First-principles data

LiBa2RuO6 (Fm-3m) by MACE-MPA-0 (machine-learned potential) -> formation energy per atom -2.01 eV atom⁻¹
Ba4Pt (P2/m, No. 10) by GAM -> formation energy per atom -0.29 eV atom⁻¹
NiCu2Si (I4/mmm, No. 139) by HSE06 hybrid DFT -> formation energy per atom -0.17 eV atom⁻¹
pyrochlore Y2Hf2O7 by DFT (PBEsol) -> formation energy per atom -3.59 eV atom⁻¹
TaAu (P4/nmm, No. 129) by DFT (PBEsol) -> formation energy per atom -0.10 eV atom⁻¹
Na2ZrCl6 (R-3, No. 148) by DFT-LDA -> formation energy per atom -2.01 eV atom⁻¹ [lab value: Na2ZrCl6 (P-3m1): formation enthalpy = -1835 kJ/mol (298 K)]
BaPtAl6 (P4/mmm, No. 123) by r2SCAN meta-GGA -> formation energy per atom -0.54 eV atom⁻¹
Ga5N2As3 (R3m, No. 160) by r²SCAN+SOC -> formation energy per atom -0.17 eV atom⁻¹
ZrNiCuAl (P-3m1, No. 164) by HSE06 hybrid DFT -> formation energy per atom -0.52 eV atom⁻¹
Hf2Ta3NbC6 (P-3m1, No. 164) by HSE06 hybrid DFT (remark: doubtful: it includes the strain energy of another functional's geometry) -> formation energy per atom -0.87 eV atom⁻¹
Zr2V3Cr (R-3m, No. 166) by SCAN+rVV10 -> formation energy per atom 0.05 eV atom⁻¹
Mg2PtAl (P63/mmc, No. 194) by r²SCAN+D3(BJ)-ATM -> formation energy per atom -0.76 eV atom⁻¹
Hg3Sb2AsP3 (Cm, No. 8) by HSE06+D3(BJ) (remark: doubtful: it includes the strain energy of another functional's geometry) -> formation energy per atom 0.18 eV atom⁻¹
W3Ge (Pm-3n, No. 223) by SevenNet-l3i5 (machine-learned potential) -> formation energy per atom 0.15 eV atom⁻¹
BeHg4Se5 (I-4, No. 82) by MS1 -> formation energy per atom -0.33 eV atom⁻¹
Pd5AlGe (P4/mmm, No. 123) by MACE-MPA-0 (machine-learned potential) -> formation energy per atom -0.59 eV atom⁻¹
BaCa2LaNi (P4/mmm, No. 123) by r2SCAN meta-GGA -> formation energy per atom -0.06 eV atom⁻¹
YLaSi2 (Pmc21, No. 26) by DFT (PBEsol) -> formation energy per atom -0.82 eV atom⁻¹
Co2Ge2Si (P-3m1, No. 164) by DFT (PBEsol) -> formation energy per atom -0.30 eV atom⁻¹
SbNSe (P21/c, No. 14) by PET-OMAD-S+D3(BJ) (machine-learned potential) (remark: doubtful: the cell isn't fully relaxed) -> formation energy per atom 0.03 eV atom⁻¹
RbCdIrBr4Cl2 (C2) by PET-MAD-S 1.6 (machine-learned potential) -> formation energy per atom -1.16 eV atom⁻¹
wurtzite InBi by PBEsol+D3(BJ) -> formation energy per atom 0.14 eV atom⁻¹
BaAgBiSe3 (P21/m, No. 11) by r2SCAN meta-GGA -> formation energy per atom -1.03 eV atom⁻¹
PbSnAs2 (I-42d, No. 122) by DFT-LDA -> formation energy per atom 0.14 eV atom⁻¹